Within PET-MAD-S 1.6 (machine-learned potential), Ta2N2PCl (Pc) is found to have a Hill shear modulus of 61.94 GPa and a modulus of elasticity (Hill average) of 163.4 GPa.

Within rigid-ion Morse (force field), trigonal CoO₆Zn₅ (P3m1) is found to have a Hill shear modulus of 37.85 GPa, a modulus of elasticity (Hill average) of 104.5 GPa, a C11 of 205.5 GPa, a C12 of 134.9 GPa, a C13 of 117.3 GPa and a C33 of 168.8 GPa.

Within SevenNet-l3i5 (machine-learned potential), orthorhombic Ag₂AlGaSe₄ (Aem2) is found to have a Hill shear modulus of 13.94 GPa, a modulus of elasticity (Hill average) of 38.11 GPa, a highest Γ-point phonon frequency of the simulation cell of 366.4 cm⁻¹ and a relative energy vs. I-4 ordering of 47.20 meV per atom.

Within DFT (PBE), wurtzite Si₀.₅Ge₀.₅ is found to have a Hill shear modulus of 55.03 GPa, a modulus of elasticity (Hill average) of 132.6 GPa and a ΔE (vs. Pmm2 phase) of 16.61 meV per atom.

rhombohedral ordered ZnS₀.₅Te₀.₅ (R3m) was studied in Stillinger-Weber (force field), where its Hill shear modulus equals 36.51 GPa, its modulus of elasticity (Hill average) equals 97.10 GPa, its C11 equals 175.5 GPa, its C12 equals 85.79 GPa, its C13 equals 58.43 GPa and its C33 equals 123.1 GPa.

WO3 (Pm-3m) was studied in AM05, where its Hill shear modulus equals 130.9 GPa, its modulus of elasticity (Hill average) equals 333.6 GPa, its C11 equals 644.3 GPa, its C12 equals 46.22 GPa and its C44 equals 69.66 GPa.

trigonal Br₂Pb (P3m1) was studied in r2SCAN+rVV10, where its Hill shear modulus equals 7.09 GPa, its modulus of elasticity (Hill average) equals 18.57 GPa, its C11 equals 30.20 GPa, its C12 equals 13.51 GPa and its C13 equals 11.65 GPa.

Within DFT (r2SCAN), tetragonal ordered CdS₀.₅Se₀.₅ (P4/mmm) is found to have a Hill shear modulus of 36.18 GPa, a modulus of elasticity (Hill average) of 93.63 GPa, a C11 of 123.0 GPa, a C12 of 54.39 GPa, a C13 of 49.45 GPa and a C33 of 129.7 GPa.

Within PET-OMat-S (machine-learned potential), Mg2ZrSnS6 (R3) is found to have a Hill shear modulus of 25.89 GPa, a modulus of elasticity (Hill average) of 68.86 GPa, a C11 of 108.9 GPa, a C12 of 58.64 GPa, a C13 of 44.02 GPa and a C33 of 98.92 GPa.

Within SevenNet-0 (machine-learned potential), monoclinic ordered Ta₀.₆Nb₀.₄C (C2/m) is found to have a Hill shear modulus of 132.4 GPa, a modulus of elasticity (Hill average) of 347.1 GPa, a ν (Hill average) of 0.311, a polycrystalline P-wave velocity of 6.462 km s⁻¹, an aggregate shear-wave velocity VS of 3.384 km s⁻¹ and a θD from the mean sound velocity of 501.8 K.

Within DFT (PBE), tetragonal Cd₂Te₃Zn (I-4m2) is found to have a Hill shear modulus of 15.57 GPa, a modulus of elasticity (Hill average) of 41.06 GPa, a C11 of 61.95 GPa, a C12 of 19.40 GPa and a C13 of 31.23 GPa.

Within r2SCAN+rVV10, tetragonal ordered Si₀.₂₅Ge₀.₇₅ (P-4m2) is found to have a Hill shear modulus of 59.59 GPa, a modulus of elasticity (Hill average) of 143.3 GPa, a C11 of 168.3 GPa, a C12 of 22.57 GPa and a C13 of 50.60 GPa.